Within DFT (PBEsol), monoclinic WMoS2Se2 (Cm, no. 8) (remark: doubtful) is found to have an effective mass of electrons of 0.59 mₑ. Within r2SCAN+rVV10, a sheet of alpha-V2O5 (Pmmn) (2 layers) is found to have an effective mass of electrons of 2.24 mₑ. rhombohedral ordered InSe0.5S0.5 (R3m, no. 160) was studied in r2SCAN+rVV10, where its effective mass of electrons equals 0.13 mₑ. HfZr3O8 (P1) was studied in revPBE, where its effective mass of electrons equals 1.61 mₑ. Within DFT (PBE), a free-standing 2D crystal of Al5GaSe3S3 (remark: doubtful) is found to have an effective mass of electrons of 0.52 mₑ. In8Al4P10SbAs (Cm) was studied in DFT (PBEsol), where its effective mass of electrons equals 0.09 mₑ. Within revPBE+D3(BJ), a free-standing 2D crystal of 4H-GaSe (2 monolayers) is found to have an effective mass of electrons of 0.15 mₑ. monoclinic In3Ga3Al2As8 (Pm, no. 6) was studied in DFT (PBE) (remark: doubtful: the gap is so narrow that the bands may be inverted), where its effective mass of electrons equals 0.03 mₑ. InGaAlAs3 (Imm2) was studied in PBE+D3(BJ), where its effective mass of electrons equals 0.04 mₑ. Within DFT (PBEsol), Sn6MgZnO8 (P1) is found to have an effective mass of electrons of 0.46 mₑ. monoclinic In4Ga2Se3S3 (Cm, no. 8) was studied in r2SCAN+D3(BJ), where its effective mass of electrons equals 0.25 mₑ. Within DFT (PBE), monoclinic TlTiPSe5 (C2/m, no. 12) (remark: doubtful) is found to have an effective mass of electrons of 1.20 mₑ. hexagonal CsZnBr3 (P6_3/mmc, no. 194) was studied in DFT (PBE), where its effective mass of electrons equals 0.34 mₑ. rhombohedral GeBi2Te4 (R3m, no. 160) was studied in r2SCAN+rVV10 (remark: doubtful), where its effective mass of electrons equals 0.69 mₑ. Within DFT (PBEsol), cubic ordered Rb0.25Na0.75F (Pm-3m, no. 221) is found to have an effective mass of electrons of 0.55 mₑ. A sheet of TiPt2S2Se4 was studied in revPBE, where its effective mass of electrons equals 0.90 mₑ. Within LAK, trigonal SnGe2SeTe2 (P3m1, no. 156) is found to have an effective mass of electrons of 0.22 mₑ. Within rSCAN, monoclinic Se5S (C2, no. 5) is found to have an effective mass of electrons of 0.17 mₑ. Within DFT (PBE), Sb4S3Te3 (C2/m) (remark: doubtful: the gap is so narrow that the bands may be inverted) is found to have an effective mass of electrons of 0.14 mₑ. Within PBE+D3(BJ), monoclinic ordered WS0.5Se1.5 (P2/m, no. 10) (remark: doubtful) is found to have an effective mass of electrons of 0.47 mₑ. KNaTaAsO6 (F-43m) was studied in r2SCAN meta-GGA, where its effective mass of electrons equals 0.36 mₑ. Within r2SCAN meta-GGA, triclinic ScInSiGeO7 (P1, no. 1) is found to have an effective mass of electrons of 0.46 mₑ. Within DFT (PBEsol), tetragonal Hf2SnSiO8 (I-4m2, no. 119) is found to have an effective mass of electrons of 0.54 mₑ. triclinic Zn3CdGe2Si2O12 (P1, no. 1) was studied in mBJ, where its effective mass of electrons equals 0.36 mₑ.